amorphous oxide of In and Zn in the atomic ratio 1:5, O atom (bonded to 1 In and 3 Zn; 3.22 Å from the defect) at interstitial H (charge -1; as H on metal; nearest metals Zn at 1.6 Å, Zn at 1.6 Å, Zn at 2.6 Å, Zn at 2.7 Å and Zn at 2.9 Å); DFT-r2SCAN (remark: such values missed their lab check; a learned potential made the glass; the structure isn't a minimum in HSE06; usually not the lowest form at this charge; includes a lasting rearrangement of the glass); oxygen-17 quadrupolar coupling C_Q: -2.19 MHz; electric field gradient asymmetry parameter: 0.40